Simulation summary

crystal & case & functional & remark & BDE(0 K) [eV] \\
\hline
unimolecular decomposition of SiF$_{2}$Cl$_{2}$(g) to SiF$_{2}$Cl(g) and Cl(g) & - & r2SCAN-D4//ωB97X-D3(BJ) & not checked against measurements & 4.81 \\
unimolecular decomposition of SOI$_{2}$(g) to SI$_{2}$(g) and O(g) & - & B2GP-PLYP-D3(BJ)//ωB97X-D3(BJ) & not checked against measurements & 3.83 \\
the gas-phase dissociation AlMe2(SiMe3) → AlMe2 + SiMe3 & - & PBE0-D3(BJ)//ωB97X-D3(BJ) & not checked against measurements & 2.82 \\
gas-phase dissociation RuMeCl → RuCl + CH3 & - & r2SCAN-D4//ωB97X-D3(BJ) & not checked against measurements; a ground state's spin is unsure & 2.29 \\
unimolecular decomposition of MoOI$_{2}$(g) to MoOI(g) and I(g) & - & B2GP-PLYP-D3(BJ)//ωB97X-D3(BJ) & not checked against measurements & 3.30 \\
the gas-phase dissociation Co(acac) → Co + acac & acac: acetylacetonato & PBE0-D3(BJ)//ωB97X-D3(BJ) & not checked against measurements & 3.66 \\
gas-phase dissociation GaBr3(py) → GaBr3 + pyridine & py: pyridine & ωB97M-V//ωB97X-D3(BJ) & not checked against measurements & 1.40 \\
gas-phase dissociation PH2(NEt2) → PH(NEt2) + H & - & B2GP-PLYP-D3(BJ)//ωB97X-D3(BJ) & not checked against measurements & 3.00 \\
the gas-phase dissociation GaH(OH) → Ga(OH) + H & - & B2GP-PLYP-D3(BJ)//ωB97X-D3(BJ) & not checked against measurements & 0.99 \\
unimolecular decomposition of LuI$_{3}$(g) to LuI$_{2}$(g) and I(g) & - & ωB97M-V//ωB97X-D3(BJ) & not checked against measurements & 3.72 \\
gas-phase dissociation SH(OMe) → S(OMe) + H & - & ωB97M-V//ωB97X-D3(BJ) & not checked against measurements & 3.25 \\
the gas-phase dissociation SiF2(OEt) → SiF(OEt) + F & - & CCSD(T)//ωB97X-D3(BJ) & not checked against measurements & 4.49 \\
the gas-phase dissociation Ta(NtBu)(NEtMe)2 → Ta(NEtMe)2 + NtBu & - & ωB97M-V//ωB97X-D3(BJ) & not checked against measurements & 5.81 \\
gas-phase dissociation Ta(NEt)Br3 → Ta(NEt)Br2 + Br & - & B2GP-PLYP-D3(BJ)//ωB97X-D3(BJ) & not checked against measurements & 4.41 \\
unimolecular decomposition of CoOCl(g) to CoCl(g) and O(g) & - & r2SCAN-D4//ωB97X-D3(BJ) & not checked against measurements & 4.79 \\
the gas-phase dissociation MoH2F4 → MoH2F3 + F & - & CCSD(T)//ωB97X-D3(BJ) & not checked against measurements & 3.66 \\
the gas-phase dissociation InMe(NMe3) → In(NMe3) + CH3 & - & PBE0-D3(BJ)//ωB97X-D3(BJ) & not checked against measurements & 2.20 \\
the gas-phase dissociation AsClBr2 → AsClBr + Br & - & PBE0-D3(BJ)//ωB97X-D3(BJ) & not checked against measurements & 2.59 \\
dissociation of gaseous SnH(NH$_{2}$) into SnH and NH$_{2}$ & - & B2GP-PLYP-D3(BJ)//ωB97X-D3(BJ) & not checked against measurements & 3.19 \\
gas-phase dissociation SiF2(OMe) → SiF(OMe) + F & - & CCSD(T)//ωB97X-D3(BJ) & not checked against measurements & 4.48 \\
gas-phase dissociation Sb(iPr)Cl2 → Sb(iPr)Cl + Cl & - & PBE0-D3(BJ)//ωB97X-D3(BJ) & not checked against measurements & 3.47 \\
gas-phase dissociation PdCp(allyl) → PdCp + allyl & - & PBE0-D3(BJ)//ωB97X-D3(BJ) & not checked against measurements; a structure keeps a stray imaginary mode & 2.93 \\
gas-phase dissociation MoO2Cl2(NMe3) → MoOCl2(NMe3) + O & - & PBE0-D3(BJ)//ωB97X-D3(BJ) & not checked against measurements; a ground state's spin is unsure & 5.36 \\
the gas-phase dissociation i-C3F7CN → (CF3)2CCN + F & parent molecule: heptafluoroisobutyronitrile & r2SCAN-D4//ωB97X-D3(BJ) & not checked against measurements & 3.90 \\